## oxygen vacancy with incorporated fluorine near the interface between amorphous Al2O3 and the amorphous InGaZnO4 beneath it, d_int = 6.6 Å (in a-InGaZnO4, from interface #2)
DFT-HSE06 results
remark: one site in one model; shallow levels aren't counted
only stable charge state within the gap of amorphous InGaZnO4: 1 e

## vacant O site near the boundary between non-crystalline SiO2 and non-crystalline InGaZnO4 (model 2), 0.5 Å from interface 1 in a-InGaZnO4, coordinated by 1 In, 1 Si and 1 Zn
DFT-HSE06 results
remark: one site in one model; shallow levels aren't counted; includes a wider rearrangement of the stack; a lower structure may be missing
only stable charge state within the gap of amorphous InGaZnO4: 2 e

## a-HfO2/a-InGaZnO4 interface with a nearby oxygen vacancy, 2.8 Å from interface 2 in a-InGaZnO4, coordinated by 1 Ga, 2 In and 1 Zn
TASK results
remark: one site in one model; shallow levels aren't counted; the defect moves or rebonds away from this site; a lower structure may be missing
only stable charge state within the gap of amorphous InGaZnO4: 2 e